Simulation summary

## tetragonal CuY3 (P4/mmm), Au on the Cu site, Au doping level: 12.5%
DFT-r2SCAN results
lattice constant a: 3.495 Å
lattice constant c: 8.982 Å
mean distance from the doped site to its 8 nearest neighbours: 3.046 Å
change in volume per atom: 0.713 %

## Zn6Se5Te (Cm)
DFT-r2SCAN results
lattice constant a: 15.06 Å
lattice constant b: 4.056 Å
lattice constant c: 9.670 Å

## rhombohedral Y2SiSe (11-20) (R-3m), 6.1 Å thick
DFT-PBEsol results
density of states within about 0.2 eV of the Fermi level: 0.851 states/eV per atom

## tetragonal PdPt2Ti2 (P4/mbm), neutral Ti vacancy, cell size N_atoms = 30
DFT (LDA) results
density of states within about 0.4 eV of the Fermi level: 0.781 states/eV per atom

## rhombohedral Co3Mn (0001) (R-3m), 3.9 Å thick
DFT (LDA) results
net magnetic moment: 2.05 μB/atom

## rhombohedral Ga13CN (R3m)
PET-OMat-S (machine-learned potential) results
elastic Debye temperature: 306.6 K

## tetragonal Fe2MnScC (P4/mmm), neutral H at an interstitial site, cell size N_atoms = 40
DFT-HSE06 results
density of states within about 0.4 eV of the Fermi level: 0.329 states/eV per atom
spin polarisation near the Fermi level: -19.87 %
net spin moment of the cell: 34.71 μB
largest spin moment on one atom: 3.164 μB

## cubic CrCaNaH6 (F-43m), Mn on the Cr site, 1 in every 4 substituted
DFT (LDA) results
net spin moment of the cell: 11 μB
largest spin moment on one atom: 3.111 μB